First-principles data

Q: What does r2SCAN meta-GGA give for the neutral Sr vacancy (V_Sr) in SrMgPd (No. 62) (at the Sr-rich extreme)?
A: The formation energy without structural relaxation is 2.44 eV.

Q: What does r2SCAN meta-GGA give for the neutral La vacancy (V_La) in Ca3La3(BO3)5 (No. 186) (at the La-rich extreme)?
A: The formation energy without structural relaxation is 16.14 eV.

Q: What does r2SCAN meta-GGA give for the neutral Au vacancy (V_Au) in ZnAu2F8 (No. 14) (at the Au-rich extreme)?
A: The formation energy without structural relaxation is 7.74 eV.

Q: What does r2SCAN meta-GGA give for the neutral C vacancy (V_C) in LiZn(CO3)(OH) (No. 31) (at the C-rich extreme)?
A: The formation energy without structural relaxation is 10.09 eV and the variation of the total magnetic moment is 0.0 μB.

Q: What does r2SCAN meta-GGA give for a neutral Cd vacancy in Ag3BiCd2O6 (C2/m) (Cd-rich)?
A: The formation energy without structural relaxation is 5.60 eV.

Q: What does r2SCAN meta-GGA give for the neutral Sb vacancy (V_Sb) in Cu3Mg2SbO6 (No. 167) (at the Sb-rich extreme)?
A: The formation energy without structural relaxation is 11.03 eV.

Q: What does r2SCAN meta-GGA give for a neutral Zn vacancy in ZnSb2O4 (P42/mbc) (Zn-rich)?
A: The formation energy without structural relaxation is 7.07 eV.

Task: estimate the r2SCAN meta-GGA result for a neutral La vacancy in LaPd2Ga2 (P4/nmm) (La-rich).
Answer: formation energy without structural relaxation 4.11 eV

Task: estimate the r2SCAN meta-GGA result for the neutral Si vacancy (V_Si) in benitoite-type BaTiSi3O9 (at the Si-rich extreme).
Answer: formation energy without structural relaxation 16.10 eV and variation of the total magnetic moment 2 μB

Task: estimate the r2SCAN meta-GGA result for the neutral Ca vacancy (V_Ca) in LiCa3OsO6 (No. 167) (at the Ca-rich extreme).
Answer: formation energy without structural relaxation 7.97 eV

Task: estimate the r2SCAN meta-GGA result for the neutral Ge vacancy (V_Ge) in clinopyroxene MgGeO3 (No. 15) (at the Ge-rich extreme).
Answer: formation energy without structural relaxation 12.01 eV and variation of the total magnetic moment 2 μB

Q: What does r2SCAN meta-GGA give for the neutral Al vacancy (V_Al) in chalcopyrite AgAlS2 (at the Al-rich extreme)?
A: The formation energy without structural relaxation is 6.70 eV.